Ni₂CoGaO₆ (space group R3, no. 146), +3% equibiaxial strain in (0001)
functional: PBEsol
net spin moment: 0.20 Bohr magnetons per atom

GaYB₆N₈ (space group Pmm2, no. 25), at 1 GPa
functional: r2SCAN
mean density of states in a window of roughly ±0.4 eV centred on E_F: 0.102 states/eV per atom

NaSbTe2 (space group Fdd2)
functional: PET-OMat-S (machine-learned potential)
atomic volume: 33.7 Å^3/atom

VSe₂ (space group P-3m1, no. 164), in the ferromagnetic phase
functional: MS-PBEl
remark: doubtful
net spin moment: 0.34 Bohr magnetons per atom

PtAu4Mg4 (space group I4/mmm)
functional: PET-MAD-S 1.6 (machine-learned potential)
formation energy: -0.55 eV atom⁻¹

Mn₃Cr₃Ge₂ (space group R32, no. 155)
functional: RPA@r2SCAN
formation energy: -0.10 eV atom⁻¹

RhAg₃Pd₂ (space group P4/mmm, no. 123)
functional: MACE-MPA-0 (machine-learned potential)
Hill-averaged shear modulus G_H: 39.71 GPa
Young's modulus (Voigt–Reuss–Hill average): 106.7 GPa
stiffness matrix element C11: 182.5 GPa
stiffness matrix element C12: 55.32 GPa
stiffness matrix element C13: 98.62 GPa
stiffness matrix element C33: 148.5 GPa

BiNSe₂F₆ (space group Cmmm, no. 65)
functional: rev-vdW-DF2
formation energy: -1.18 eV atom⁻¹

Li₃TaNb₂Co₃Al₃ (space group Cc, no. 9)
functional: SevenNet-0 (machine-learned potential)
formation energy: -0.16 eV atom⁻¹

IrB2 (space group Pmmn), at 5 GPa
functional: PBEsol
R at 589 nm: 53.03 %
RI at 589 nm: 2.212
k at 589 nm: 2.919
RI at 193 nm: 2.381
k at 193 nm: 1.771

PbTe (space group P6₃/mmc, no. 194), +2% [0001] uniaxial strain
functional: GFN1-xTB (tight binding)
strain energy: 2.224 meV atom⁻¹
uniaxial stress (tension positive): 1.231 GPa

Y₂TiIrSi₂ (space group P-4m2, no. 115)
functional: PBEsol
net spin moment: 0.13 Bohr magnetons per atom